Computed values

formula & case & method & remark & result \\
\hline
m-ZrO$_{2}$ ($\bar{1}$11) slab in vacuum (P21/c, 5 cation layers) & double-sided H$_{2}$O adsorption, 5 per side per 44 Å² cell & r2SCAN+rVV10 & not checked against measurements & eff. coordination no., cation layer 1 from the surface, avg. of both faces 6.7; eff. coordination no., cation layer 2 from the surface, avg. of both faces 6.7; eff. coordination no., cation layer 3 from the surface, avg. of both faces 6.7 \\
a free-standing (111) film of 5 cation layers cut from monoclinic (P21/c) HfO2 & with 4 H2O taken up on each face per 49 Å² cell & r2SCAN+rVV10 & not checked against measurements & eff. coordination no., cation layer 1 from the surface, avg. of both faces 6.7; eff. coordination no., cation layer 2 from the surface, avg. of both faces 6.7; eff. coordination no., cation layer 3 from the surface, avg. of both faces 6.7 \\
slab model of the antipolar orthorhombic Pbca Hf$_{0.5}$Zr$_{0.5}$O$_{2}$ (210) surface (free-standing, 12 cation layers) & Miller indices referred to a 10.0 × 5.2 × 5.1 Å cell, alternating Hf and Zr planes, clean surface & r2SCAN+rVV10 & not checked against measurements & layer-resolved ECoN, cation layer 1 from the higher-E$_{vac}$ surface 5.3; layer-resolved ECoN, cation layer 2 from the higher-E$_{vac}$ surface 6.7; layer-resolved ECoN, cation layer 3 from the higher-E$_{vac}$ surface 6.9; layer-resolved ECoN, cation layer 4 from the higher-E$_{vac}$ surface 6.8; layer-resolved ECoN, cation layer 5 from the higher-E$_{vac}$ surface 6.9; layer-resolved ECoN, cation layer 6 from the higher-E$_{vac}$ surface 6.9 \\